At the GGA-PBEsol level, a neutral V_Sn center in ordered Sn₀.₁₂₅Ge₀.₆₂₅Si₀.₂₅ in P3m1 (32-atom supercell, elemental reference states) shows a defect formation enthalpy ΔH_f of 1.48 eV.
At the GGA-PBE level, a neutral V_Se center (site 4 of 4) in Sn₃PtSe₈ in P3̄m1 (36-atom supercell, elemental reference states) (remark: doubtful: it includes the strain energy of another functional's geometry) shows a defect formation enthalpy ΔH_f of 0.90 eV.
According to PET-OMat-S+D3(BJ) (machine-learned potential), a neutral V_N center (site 6 of 6) in ordered Ga₀.₅Al₁.₅BN₃ in Cm (36-atom supercell, elemental reference states) has a defect formation enthalpy ΔH_f of 4.63 eV.
According to r²SCAN, a neutral V_In center (site 2 of 4) in In₄Ga₃P₆As in Cm (28-atom supercell, elemental reference states) has a defect formation enthalpy ΔH_f of 4.63 eV.
According to PET-OMAD-S (machine-learned potential), a neutral Se interstitial in HfZrSe2Te2 in Pm (24-atom cell, from the pure elements) (remark: doubtful: it includes the strain energy of another functional's geometry) has a defect formation enthalpy ΔH_f of 1.64 eV.
At the r²SCAN level, a neutral O vacancy in NaNO2 in Imm2 (32-atom cell, from the pure elements) shows a defect formation enthalpy ΔH_f of 2.56 eV.
At the SevenNet-0 (machine-learned potential) level, a neutral Ga_S center in hexagonal GaS (32-atom supercell, S-rich conditions) (remark: doubtful: it includes the strain energy of another functional's geometry) shows a defect formation enthalpy ΔH_f of 3.45 eV.
At the r²SCAN level, a neutral Siᵢ center in ordered Si₀.₅Ge₀.₅ in R3̄m (64-atom supercell, Ge-rich conditions) (remark: doubtful: it includes the strain energy of another functional's geometry) shows a defect formation enthalpy ΔH_f of 4.38 eV.
According to r²SCAN, a neutral V_Zn center (site 2 of 3) in MgZn₅O₆ in R3 (24-atom supercell, elemental reference states) has a defect formation enthalpy ΔH_f of 6.29 eV.
At the PET-OMat-S (machine-learned potential) level, a neutral Nᵢ center in willemite-II Si₃N₄ (28-atom supercell, Si-rich conditions) shows a defect formation enthalpy ΔH_f of 6.57 eV.
At the PET-OMat-S (machine-learned potential) level, a neutral Ti_Hf center in HfTi₂N₃ in P3̄m1 (24-atom supercell, elemental reference states) shows a defect formation enthalpy ΔH_f of 0.03 eV.
According to GGA-PBE, a neutral Si-on-C antisite (next to 1 Si and 3 W) in WSiC2 in P3m1 (32-atom cell, from the pure elements) has a defect formation enthalpy ΔH_f of 1.49 eV.
According to r²SCAN, a neutral Mo_Ta center in TiTaMo₄ in Amm2 (36-atom supercell, elemental reference states) (remark: doubtful: it includes the strain energy of another functional's geometry) has a defect formation enthalpy ΔH_f of 0.10 eV.
At the DFT-LDA level, a neutral Sᵢ center in 1T-NbS₂ in P3̄m1 (+1% biaxial (0001) strain, 27-atom supercell, Nb-rich conditions) (remark: doubtful: it includes the strain energy of another functional's geometry) shows a defect formation enthalpy ΔH_f of 3.48 eV.
At the PET-OMAD-S+D3(BJ) (machine-learned potential) level, a neutral V_Se center (site 2 of 2) in Bi₃Te₂Se in P3m1 (36-atom supercell, elemental reference states) shows a defect formation enthalpy ΔH_f of 1.69 eV.
At the GGA-PBE level, a neutral Ge-on-Si antisite (next to 1 Ge and 3 Si) in SnSi3Ge4 in Pm (32-atom cell, from the pure elements) (remark: doubtful) shows a defect formation enthalpy ΔH_f of -0.07 eV.
According to r2SCAN+SOC, a neutral V_N center (site 2 of 5) in ordered Hf₀.₂Zr₀.₆Ti₀.₂N in R3m (40-atom supercell, elemental reference states) (remark: doubtful: it includes the strain energy of another functional's geometry) has a defect formation enthalpy ΔH_f of 3.29 eV.
At the vdW-DF-cx level, a neutral V_W center (site 1 of 2) in ordered Mo₀.₂₅W₀.₇₅S₂ in Imm2 (24-atom supercell, elemental reference states) (remark: doubtful: it includes the strain energy of another functional's geometry) shows a defect formation enthalpy ΔH_f of 6.50 eV.
At the WC level, a neutral V_P center (site 1 of 3) in ordered AlP₀.₆Sb₀.₄ in R3m (40-atom supercell, elemental reference states) (remark: doubtful: it includes the strain energy of another functional's geometry) shows a defect formation enthalpy ΔH_f of 3.31 eV.
At the PET-OMat-S (machine-learned potential) level, a neutral V_In center in InAs (32-atom supercell, As-rich conditions) shows a defect formation enthalpy ΔH_f of 2.66 eV.
At the DFT-LDA level, a neutral Hᵢ center in InAlO₃ in R3c (40-atom supercell, elemental reference states) (remark: doubtful: it includes the strain energy of another functional's geometry) shows a defect formation enthalpy ΔH_f of 1.20 eV.
At the GGA-PBE level, a neutral Ge vacancy (site 3 of 3) in CaGe2O5 in P-1 (32-atom cell, from the pure elements) shows a defect formation enthalpy ΔH_f of 10.81 eV.
According to PET-MAD-S 1.6 (machine-learned potential), a neutral V_O center (3-fold site) in monoclinic HfO₂ (24-atom supercell, Hf-rich conditions) has a defect formation enthalpy ΔH_f of 1.75 eV.
According to rVV10, a neutral Geᵢ center in orthorhombic MgGeN₂ (32-atom supercell, elemental reference states) (remark: doubtful: it includes the strain energy of another functional's geometry) has a defect formation enthalpy ΔH_f of 7.57 eV.